According to PBEsol+SOC, NdCo2B2 (I4/mmm, #139) has a calculated energy band gap of 0.00 eV.

According to LDA, Na substituting for Fe (site 2 of 2) in FeSi2 (Cmce) (1 in 16) has a calculated electronic gap between occupied and empty levels of 0.000 eV.

According to r²SCAN, the (010) surface of BaAs3 (P21/c) (7.8 Å film) has an IP of 3.87 eV.

At the r²SCAN level, the (110) surface of Co2Si (Pnma) (8.8 Å film) shows a mean density of states in a window of roughly ±0.2 eV centred on EF of 0.552 states/eV per atom, a spin polarization near EF of -22.67 % and a largest on-site spin moment of 1.581 μB.

At the r²SCAN level, a substitutional In impurity at the Zn site (In_Zn) in Zn2Sn2NAs3 (C2, #5) (1/8 substitution) shows a calculated electronic gap between occupied and empty levels of 0.000 eV.

According to GGA-PBEsol, Tl3SeF (P21/m, #11) has a G_VRH of 5.16 GPa, a VRH-averaged elastic modulus E of 14.07 GPa, a Poisson's ratio (Voigt–Reuss–Hill average) of 0.363, an aggregate compressional wave velocity VP of 1.656 km/s, a polycrystalline transverse sound velocity of 0.769 km/s and a Debye temperature derived from elastic moduli of 85.89 K.

According to LDA, a thin film exposing the (0001) face of NiCu2Al2 (ca. 10 Å thick, in the ordered crystal's own setting, outermost Al sites occupied by Mn) has a magnetic moment per atom of 1.42 μ_B/atom.

According to r²SCAN, a neutral Cu vacancy defect (Vac_Cu) in SrScCuTe3 (Cmcm, #63) (36-atom supercell, elemental reference states) has a defect formation enthalpy ΔHf of 0.37 eV.